Compound & System & Theory & Remark & Energy difference from the wurtzite phase, E − E_wurtzite [meV per formula unit] \\
\hline
ZnS:Ca (33.3 cat%), layered hexagonal structure with the layers fixed flat & 0 GPa, Zn32Ca16S48 quasirandom supercell, single configuration & GGA-PBEsol & not checked against measurements & 143.8 \\
zb-ZnO with 8.33% S on the anion sublattice & no external stress, supercell composition Zn48O44S4 & r2SCAN+rVV10 & not checked against measurements & 18.4 \\
cubic rocksalt (B1) AlN with magnesium and germanium substituting 16.7% and 16.7% of the cations, respectively & 0 GPa, Al32Mg8Ge8N48 quasirandom supercell, single configuration & r²SCAN & the same calculation in r2SCAN+rVV10 missed its lab check & 375.8 \\
calcium and tin co-doped AlN, hexagonal BN-like polymorph with planarity enforced, 25% and 25% of cation sites respectively & 0 GPa, Al24Ca12Sn12N48 quasirandom supercell, single configuration & GGA-PBEsol & not checked against measurements & 172.3 \\
rock salt Zn0.67Mg0.33O with Li on 4.17% of the cation sites and compensating vacancies on 2.08% of the O sites & stress-free, one quasi-random Zn30Mg16Li2O47 cell & HSE06 on r2SCAN+rVV10 geometries & the same calculation in r2SCAN+rVV10 missed its lab check & 87.4 \\
layered hexagonal (held flat) Al0.75Sc0.25N with C on 2.08% of the anion sites and O on 2.08% of the anion sites & 0 GPa, Al36Sc12CN46O quasirandom supercell, single configuration & DFT-LDA & not checked against measurements & 69.4 \\
sphalerite-structure Al0.75Sc0.25N:(Ca,Ti) with 8.33 at.% Ca and 8.33 at.% Ti relative to all cations & 0 GPa, Al28Sc12Ti4Ca4N48 quasirandom supercell, single configuration & GGA-PBEsol & not checked against measurements & 115.7 \\
zb-Al0.75Sc0.25N with 4.17% P on the anion sublattice & 0 GPa, Al36Sc12P2N46 quasirandom supercell, single configuration & r²SCAN & not checked against measurements & 101.3 \\
layered hexagonal (held flat) GaN with Mg on 18.8% of the cation sites and compensating vacancies on 6.25% of the N sites & stress-free, one quasi-random Ga39Mg9N45 cell & r2SCAN+rVV10 & not checked against measurements; a structure wasn't relaxed in its final electronic state; a structure has almost no gap, so the k-mesh may be too coarse & 318.1 \\
Sn-doped rocksalt ZnO with Sn on 2.08% of cation sites and charge-compensating cation vacancies on 2.08% & 0 GPa, Zn46SnO48 quasirandom supercell, single configuration & DFT-LDA & the same calculation in r2SCAN+rVV10 missed its lab check & 170.9 \\
cubic rocksalt (B1) AlN with lithium and vanadium substituting 8.33% and 8.33% of the cations, respectively & 0 GPa, Al40Li4V4N48 quasirandom supercell, single configuration & r²SCAN & the same calculation in r2SCAN+rVV10 missed its lab check; a structure has almost no gap, so the k-mesh may be too coarse & 145.7 \\
sphalerite-structure GaN:(Li,Nb) with 4.17 at.% Li and 4.17 at.% Nb relative to all cations & 0 GPa, Ga44Li2Nb2N48 quasirandom supercell, single configuration & r2SCAN+rVV10 & not checked against measurements & 45.6 \\
sphalerite-structure Al0.75Sc0.25N:(Zn,Hf) with 8.33 at.% Zn and 8.33 at.% Hf relative to all cations & 0 GPa, Al28Sc12Hf4Zn4N48 quasirandom supercell, single configuration & GGA-PBEsol & not checked against measurements & 95.0 \\
Si/C co-doped AlN (2.08% Si on metal sites, 2.08% C on anion sites) constrained to the flat-layered hexagonal geometry & 0 GPa, Al47SiCN47 quasirandom supercell, single configuration & r2SCAN+rVV10 & not checked against measurements & 231.1 \\
sphalerite-structure AlN:(Sr,Sn) with 12.5 at.% Sr and 12.5 at.% Sn relative to all cations & 0 GPa, Al36Sr6Sn6N48 quasirandom supercell, single configuration & r2SCAN+rVV10 & not checked against measurements & 41.1 \\
rock salt GaN with As on 2.08% of the anion sites & stress-free, Ga48N47As cell & GGA-PBEsol & the same calculation in r2SCAN+rVV10 missed its lab check & 882.1 \\
La-doped rocksalt ZnO with La on 8.33% of cation sites and charge-compensating cation vacancies on 4.17% & 0 GPa, Zn42La4O48 quasirandom supercell, single configuration & r2SCAN+rVV10 & this method missed its lab check & 127.4 \\
zinc blende AlN with Mg on 25% of the cation sites and Hf on 25% of the cation sites & stress-free, one quasi-random Al24Mg12Hf12N48 cell & r²SCAN & not checked against measurements & -25.8 \\
Mg-doped zinc-blende ZnS (8.33% of cations replaced) & 0 GPa, Zn44Mg4S48 quasirandom supercell, single configuration & r2SCAN+rVV10 & not checked against measurements & -4.3 \\
sphalerite-structure AlN:(Be,Ge) with 8.33 at.% Be and 8.33 at.% Ge relative to all cations & 0 GPa, Al40Be4Ge4N48 quasirandom supercell, single configuration & r²SCAN & not checked against measurements & 20.9 \\
zinc blende GaN with Be on 12.5% of the cation sites and Sn on 12.5% of the cation sites & stress-free, one quasi-random Ga36Be6Sn6N48 cell & HSE06 on r2SCAN+rVV10 geometries & not checked against measurements & -9.7 \\
rock-salt AlN doped with 8.33 at.% Y (cation basis) & 0 GPa, Al44Y4N48 quasirandom supercell, single configuration & GGA-PBEsol & the same calculation in r2SCAN+rVV10 missed its lab check & 213.2 \\
BeO with the flat-layer hexagonal structure, held unbuckled & σ_ij = 0 for all components & r2SCAN+rVV10 & not checked against measurements & 290.6 \\
sphalerite-structure GaN:(Li,Hf) with 12.5 at.% Li and 25 at.% Hf relative to all cations & 0 GPa, Ga30Hf12Li6N48 quasirandom supercell, single configuration & HSE06 on r2SCAN+rVV10 geometries & not checked against measurements & 108.3 \\
sphalerite-structure ZnO:(Li,In) with 25 at.% Li and 25 at.% In relative to all cations & 0 GPa, Zn24Li12In12O48 quasirandom supercell, single configuration & r2SCAN+rVV10 & not checked against measurements & 40.9 \\
zinc blende ZnS with Cd on 25% of the cation sites & stress-free, one quasi-random Zn36Cd12S48 cell & r²SCAN & not checked against measurements & -1.6 \\
sphalerite-structure AlN:(Ga,Y) with 8.33 at.% Ga and 8.33 at.% Y relative to all cations & 0 GPa, Al40Ga4Y4N48 quasirandom supercell, single configuration & r²SCAN & not checked against measurements & 52.1 \\
rock salt Al0.75Sc0.25N with Zn on 8.33% of the cation sites and Ti on 8.33% of the cation sites & stress-free, one quasi-random Al28Sc12Ti4Zn4N48 cell & DFT-LDA & the same calculation in r2SCAN+rVV10 missed its lab check & 13.5 \\
B3-type Zn0.67Mg0.33O:La with cation-site occupancies of 4.17% La and 2.08% compensating vacancies & 0 GPa, Zn29Mg16La2O48 quasirandom supercell, single configuration & DFT-LDA & not checked against measurements & 35.1 \\
beryllium and tin co-doped GaN, hexagonal BN-like polymorph with planarity enforced, 8.33% and 8.33% of cation sites respectively & 0 GPa, Ga40Be4Sn4N48 quasirandom supercell, single configuration & DFT-LDA & not checked against measurements & 426.2 \\
zb-ZnO with 2.08% S on the anion sublattice & no external stress, supercell composition Zn48O47S & DFT-LDA & not checked against measurements & 12.0 \\
sphalerite-structure AlN:(Be,Zr) with 16.7 at.% Be and 16.7 at.% Zr relative to all cations & 0 GPa, Al32Be8Zr8N48 quasirandom supercell, single configuration & r²SCAN & not checked against measurements; sensitive to the k-mesh or electronic state & 61.5 \\